Task: estimate the DFT (PBE) result for 6H-SiC (P63mc) (started as P63mc).
Answer: energy relative to the P3m1 structure -0.12 meV/atom